Calculated properties

Si(111), with one Cl on each top Si atom, after adsorbing 3.5 Cl per nm², 1.15 nm² cell by r2SCAN+rVV10 (remark: a rebuilt layer, which a real surface needn't reach; from a provisional projection) -> initial (pre-modification) average ICOHP of the surviving Si–Si back bonds of a lifted surface Si that gains 1 Cl from the added atoms -5.52 eV, average ICOHP of the intact back bonds to Si after modification, for a lifted surface Si atom bonded to 1 added Cl -5.18 eV